r2SCAN meta-GGA run on HfCoSi (P4/nmm, #129) finished: real relative permittivity (n² − k²) at 633 nm = -7.1, ε2 at 633 nm = 20